* Ga2GeTe (I-42d): HSE06 position of the strongest Raman peak above 50 cm⁻¹ (HSE06) 174 1/cm, HSE06 Raman efficiency of the most intense line above 50 cm⁻¹ 3949.3 10⁻⁹ per cm and steradian, sum of HSE06 scattering efficiencies of all Raman peaks above 50 cm⁻¹ excluding longitudinal optical phonons 12840.4 10⁻⁹ per cm and steradian, HSE06 area fraction of the strongest peak in the Raman spectrum 31 %, ω_max(Γ) in HSE06 without LO-TO splitting 294 1/cm